| compound | space group | case | method | result |
|---|---|---|---|---|
| Mg2SeTe | R-3m | -2.4% biaxial strain in the (0001) plane | r2SCAN | strain energy 11.12 meV atom⁻¹; ⟨σ∥⟩ (tension positive) -3.292 GPa |
| rhombohedral MoS2 | - | under uniaxial strain of +1.5% in the [11-20] direction | r2SCAN+D3(BJ) | strain energy 2.461 meV atom⁻¹; uniaxial normal stress (compression negative) 3.044 GPa |
| In2C3N6 | C2/m | +3% uniaxial strain along [100], other dimensions held | PBEsol | strain energy 3.994 meV atom⁻¹; uniaxial normal stress (compression negative) 3.498 GPa |
| In2Al2As3Sb | R3m | +2% uniaxial strain along [1-100] | rev-vdW-DF2 | strain energy 1.989 meV atom⁻¹; uniaxial normal stress (compression negative) 1.296 GPa |
| triclinic bismuth oxide Bi4O7 | P-1 | -3% (100) biaxial strain | PBEsol | strain energy 16.88 meV atom⁻¹; ⟨σ∥⟩ (tension positive) -6.125 GPa |
| monoclinic lanthanum telluride LaTe2 | C2/m | under uniaxial strain of +0.75% in the [100] direction | PBEsol | strain energy 0.065 meV atom⁻¹; uniaxial normal stress (compression negative) 0.080 GPa |
| YNiHgGe2 | I-4m2 | +2.25% biaxial strain in the (001) plane, other dimensions held | MACE-MPA-0 (machine-learned potential) | strain energy 10.26 meV atom⁻¹; ⟨σ∥⟩ (tension positive) 3.529 GPa |
| trigonal hafnium molybdenum oxide HfMo2O8 | P-3m1 | -2.4% (0001) biaxial strain | r2SCAN+D3(BJ) | strain energy 7.126 meV atom⁻¹; ⟨σ∥⟩ (tension positive) -2.955 GPa |
| rhombohedral Mg2Cu3S4Te | R3m | under uniaxial strain of -3% in the [0001] direction | PET-OMat-S (machine-learned potential) | strain energy 4.665 meV atom⁻¹; uniaxial normal stress (compression negative) -2.328 GPa |
| cubic double perovskite Sr2AlNbO6 | - | ε = +4.5% along [111], all other strain components zero | r2SCAN+D3(BJ)+SOC | strain energy 24.79 meV atom⁻¹; uniaxial normal stress (compression negative) 14.50 GPa |
| orthorhombic ordered Sn0.125Si0.875 | Amm2 | ε = +2.25% along [001], all other strain components zero | PBEsol | strain energy 4.574 meV atom⁻¹; uniaxial normal stress (compression negative) 2.995 GPa |
| orthorhombic ordered Ga0.75Al0.25P0.5As0.5 | Fmm2 | shear strain of +5.4% between the [010] and [001] directions | WC | strain energy 11.51 meV atom⁻¹; shear stress τ 3.084 GPa |